Computed values

Q: What does r2SCAN give for Na substituting for Sr in SrCuZn3 (space group C2/c) (1 in 6)?
A: The substitutional energy is 1.25 eV.

Q: What does PET-OMat-S (machine-learned potential) give for the (010) surface of TiAlNb2C4 (space group #12) (film 7.7 angstroms in thickness)?
A: The specific surface energy is 2.82 J/m².

Task: estimate the r2SCAN+SOC result for Al substituting for Ga (4-fold site) in ScIr2Ga7 (space group Fmmm) (1 in 21) (remark: doubtful: it includes the strain energy of another functional's geometry).
Answer: substitutional energy -0.29 eV

Q: What does WC give for the (001) surface of rock-salt GdBi (film 12.6 angstroms in thickness) (remark: doubtful: it includes the strain energy of another functional's geometry)?
A: The specific surface energy is 0.57 J/m².

Q: What does PBEsol give for Co3CuAl2 (space group #156)?
A: The incompressibility is 151 GPa.

Task: estimate the r2SCAN+D4+SOC result for Au4Ag2Li3 (space group C2/m) (remark: doubtful: it includes the strain energy of another functional's geometry).
Answer: enthalpy of formation -0.33 eV per atom

Task: estimate the r2SCAN result for Ba2TiNbO6 (space group #225) (remark: doubtful).
Answer: electronic density of states near the Fermi level (within about 0.4 eV) 0.212 states/eV per atom

Q: What does LDA give for the I_Se defect in zinc-blende BeSe (1 out of 27) (remark: doubtful: it includes the strain energy of another functional's geometry)?
A: The substitutional energy is 2.34 eV.